We ran HSE06 on a sheet of ZrTiSn2S8 and found that its electron affinity is 6.1 eV.

When LaY$_{3}$Al$_{4}$O$_{12}$ (Im$\bar{3}$m) is calculated with PBE, the CBM effective mass is 0.50 m_0.